{"compound": "aqueous [Ti(C2H3O3)(OH)(H2O)4]²⁺ ion", "system": "octahedral, singlet, ligand bound by 1 alcohol O, protonated at carboxyl O; ligand, in any protonation state: glycolate", "method": "B3LYP-D4/C-PCM with no outer waters", "interatomic distance between Ti and the ligand's alcohol O [Å]": 1.765, "d(Ti–OH) [Å]": 1.785, "shortest Ti–O_w bond distance [Å]": 2.044, "longest Ti–O(aqua) distance [Å]": 2.140}